crystal; system; functional; result
the third transition state in the aqueous cleavage of the Sc-O bond of Sc(OH)2(H2O)-OSc(OH)2(H2O) (a cluster model of Sc2O3) by HF2⁻; "3 further explicit waters, etchant at 1 mol/L, a path on which the metal first binds the new group; at this point: 2 H transfers"; B3LYP-D4/C-PCM; "interatomic distance r(Sc-O) for the bond to the departing group 2.280 Å; imaginary frequency (absolute value) 1094 cm⁻¹"
homogeneous gas-phase protolytic reaction between ScBr3 and CH3OH producing Sc(CH3O)Br2 and HBr; -; ωB97X-D3(BJ); "Sc-O bond length in the first product (bond formed by the reaction) 1.81 Å; MBO of the newly formed Sc–O bond in product 1 1.05; q_Hirshfeld(Sc) in product 1 0.68 e; length of the newly formed H–Br bond in the second product 1.42 Å; Mayer bond order (MBO) of the newly formed H–Br bond in the second product 0.99"
aqueous Sc(OH)2(H2O)-OSc(OH)2(H2O); before any attack on the bond shown by the dash, its lowest tautomer has a proton moved; B3LYP-D4/C-PCM; interatomic distance r(Sc-O) for the bond to the departing group 2.069 Å
gaseous Sc(hfac)3; hfac: hexafluoroacetylacetonato; PBE0-D3(BJ); "Sc-O internuclear separation (center-ligand) 2.088 Å; q_IAO of the central Sc 1.50 e; Q_Bader of the central Sc 2.23 e"
first saddle point along the Sc–O bond-breaking path for Sc(OH)2(H2O)-OSc(OH)2(H2O) (Sc2O3 cluster model) + F⁻ in water; "3 further explicit waters, etchant at 1 mol/L, a path on which the metal first binds the new group; at this point: Sc-F forms"; B3LYP-D4/C-PCM; "interatomic distance r(Sc-O) for the bond to the departing group 2.090 Å; imaginary frequency (absolute value) 85 cm⁻¹; forming Sc–F bond distance 2.983 Å; angle between the incoming and leaving groups at the reaction center 90 deg"
gaseous Sc(OMe)3; name: trimethoxoscandium; ωB97X-D3(BJ); "r(Sc-O) (center to ligand) 1.876 Å; θ_O-Sc-O 120 deg"
reaction intermediate for cleavage of the Sc–O bond in Sc(OH)F(H2O)-OSc(OH)2(H2O) (Sc2O3 cluster model) by HF in aqueous solution; "3 further explicit waters, etchant at 1 mol/L, a path on which the metal first binds the new group; at this point: with the bond whole and a new group other than water on the metal"; B3LYP-D4/C-PCM; interatomic distance r(Sc-O) for the bond to the departing group 2.137 Å
aqueous species ScF2(H2O)–OSc(OH)2(H2O); before any attack on the bond shown by the dash, its lowest tautomer has a proton moved; B3LYP-D4/C-PCM; interatomic distance r(Sc-O) for the bond to the departing group 2.050 Å
gaseous Sc(OH); name: hydroxoscandium; ωB97X-D3(BJ); R_Sc–O 1.815 Å
the transition state in the aqueous cleavage of the Sc-O bond of Sc(OH)2(H2O)-OSc(OH)2(H2O) (a cluster model of Sc2O3) by acid hydrolysis with H3O⁺; "3 further explicit waters, etchant at 1 mol/L, hydrolysis; at this point: Sc-O breaks"; B3LYP-D4/C-PCM; "interatomic distance r(Sc-O) for the bond to the departing group 3.027 Å; imaginary frequency (absolute value) 94 cm⁻¹"